Simulation summary

Task: estimate the DFT (PBEsol) result for ordered TiGa0.5Al0.5 [Cmmm, orthorhombic] (ε_biax = -0.75% in the (100) plane) (remark: doubtful).
Answer: distance from gallium to the furthest atom in its first coordination sphere 2.799 Å

Task: estimate the DFT (PBEsol) result for ordered Ga1.5Al0.5O3 [Cm, monoclinic] (ε_biax = +0.8% in the (001) plane).
Answer: distance from gallium to the furthest atom in its first coordination sphere 2.101 Å and lattice strain Δd/d0 of the (001) planes -0.476 %

Task: estimate the DFT (PBEsol) result for ordered In0.5Ga0.5P [Cm, monoclinic] (pressurized to 0.5 GPa).
Answer: distance from gallium to the furthest atom in its first coordination sphere 2.383 Å and change in cell volume -0.646 %

Q: What does DFT (PBEsol) give for ordered Sc0.6Ga0.4N [C2/m, monoclinic] (ε_biax = -0.75% in the (001) plane)?
A: The distance from gallium to the furthest atom in its first coordination sphere is 2.235 Å and the lattice strain Δd/d0 of the (001) planes is 0.571 %.

Task: estimate the DFT (PBE) result for GaInO3 [Cm, monoclinic] (ε_biax = -3% in the (100) plane).
Answer: distance from gallium to the furthest atom in its first coordination sphere 2.184 Å and lattice strain Δd/d0 of the (100) planes 5.529 %

Task: estimate the DFT (PBEsol) result for AlGaO3 [Cm, monoclinic] (ε_biax = -3% in the (001) plane).
Answer: distance from gallium to the furthest atom in its first coordination sphere 2.030 Å and lattice strain Δd/d0 of the (001) planes 2.107 %

Task: estimate the DFT (PBEsol) result for As3Ga2In [Imm2, orthorhombic] (pressurized to 1 GPa).
Answer: distance from gallium to the furthest atom in its first coordination sphere 2.458 Å and change in cell volume -1.519 %

Task: estimate the DFT (PBEsol) result for Al2AsGa4P5 [Pmm2, orthorhombic] (pressurized to 3 GPa).
Answer: distance from gallium to the furthest atom in its first coordination sphere 2.397 Å and change in cell volume -3.301 %

Task: estimate the DFT (PBEsol) result for Ga3N8V3 [Pm, monoclinic] (uniaxial strain ∥ [001]: +1.5%).
Answer: distance from gallium to the furthest atom in its first coordination sphere 1.988 Å and strain averaged over the two transverse directions -0.437 %

Q: What does DFT (PBEsol) give for ordered In0.5Ga0.5P0.75As0.25 [Pmm2, orthorhombic] (uniaxial strain ∥ [100]: -1%)?
A: The distance from gallium to the furthest atom in its first coordination sphere is 2.466 Å and the strain averaged over the two transverse directions is 0.251 %.

Task: estimate the DFT (PBEsol) result for Co2GaLiO4 [C2/m, monoclinic] (pressurized to 16 GPa).
Answer: distance from gallium to the furthest atom in its first coordination sphere 2.000 Å and change in cell volume -14.78 %

Q: What does DFT (PBEsol) give for AlGa4InN6 [Cm, monoclinic] (ε_biax = +1% in the (010) plane)?
A: The distance from gallium to the furthest atom in its first coordination sphere is 2.018 Å and the lattice strain Δd/d0 of the (010) planes is -0.637 %.